| Compound | Space group | System | Theory | Result |
|---|---|---|---|---|
| Zr5Ge2 | C2/c | (110) surface | DFT (r2SCAN) | surface energy 1.8 J/m2 |
| Ca11LaCd10As9Se9 | Cm | - | r2SCAN+rVV10 | formation energy -1.3 eV/atom |
| EuMg3(BF4)8 | C2/m | - | r2SCAN+rVV10 | V/N 12 Å³/atom |
| LiSi6N4 | Cc | - | DFT (r2SCAN) | V/N 13 Å³/atom |
| Li3MgScZrN4 | Cm | neutral N-site vacancy, N-rich | DFT (r2SCAN) | formation enthalpy 4.2 eV |
| LiMgCdAlTe4 | I-4 | - | HSE06+D3 | formation energy -0.8 eV/atom |
| sulvanite-type Cu3TaS4 | - | Hf replacing Ta | r2SCAN, against HSE06's band edges | dopant acceptor ionization energy E_A − E_V 0.15 eV; deepest defect level measured from the nearest band edge 0.15 eV |
| Cu17Hg7Ge7PS32 | P-42m | - | r2SCANh | calculated bandgap 0.9 eV |
| Y2V2Si3O12 | I41/acd | - | r2SCAN+U+rVV10 | largest local moment 1.54 Bohr magnetons; saturation magnetisation μ_0M_s 0.00 T; ferromagnetic stabilization energy relative to the lowest competing magnetic order -1 meV per magnetic atom |
| Ga(OH)2F (010) surface | P21/c | - | DFT (r2SCAN) | surface energy 0.7 J/m2 |
| Ba2Pt2CdZn | P-4m2 | - | DFT (r2SCAN) | magnetic moment 0.0 μB per atom |
| YPt4Zn | F-43m | - | DFT (PBEsol) | compression modulus 185 GPa |
| Pt3AgSn4 (10-10) surface | P63/mmc | - | DFT (r2SCAN) | surface energy 0.9 J/m2 |
| Ag8V7PoF48 | C2/m | - | DFT (r2SCAN) | crystallographic density D_x 3.97 g/cm3; formation energy with respect to competing phases 20 meV/atom; cohesive energy 4.03 eV/atom |
| TlIn2Ga2O6(AsO4) | P-1 | (100) surface | r2SCAN+rVV10 | electron affinity χ from a semilocal functional 5.38 eV; VBM depth below vacuum (semi-local functional) 7.15 eV |
| NiTe | P4/nmm | - | DFT (PBEsol) | shear modulus G 29 GPa; modulus of elasticity 73 GPa |
| LiWO3 | P21/c | - | hybrid DFT (HSE06) | calculated direct gap E_g^dir 1.94 eV; calculated band gap with SOC 1.87 eV |
| KSr(NH)(NH2) | P21/m | - | vdW-DF3-opt2 | crystallographic density D_x 2.80 g/cm3; formation energy with respect to competing phases 52 meV/atom |
| Ba3Sr9Bi4I6Br6 | P4/mmm | interstitial H | r2SCAN, against HSE06's band edges | donor CTL below the CB minimum 1.23 eV; acceptor ionization energy ΔE_A from the valence band edge 0.36 eV; deepest defect level measured from the nearest band edge 0.36 eV; formation energy of H_i⁺ at the VBM 1.14 eV |
| Y3IrSn2 | Pnma | - | DFT (r2SCAN) | magnetic moment 0.0 μB per atom |
| LaCuSe2 | P21/c | - | r2SCAN, with faces that a learned potential relaxed and DFT didn't | nanoparticle formation energy ΔE_f at a size of 5 nm, using slab models relaxed only with a machine-learned interatomic potential -1.421 eV/atom |
| CaNi3B2 (11-21) surface | P6/mmm | no spin | DFT (PBEsol) | surface energy 1.8 J/m2 |
| Sc3SiB6 | Imma | - | DFT (r2SCAN) | V/N 11 Å³/atom |
| SrSnAs | P4/nmm | - | r2SCAN+rVV10 | V/N 30 Å³/atom |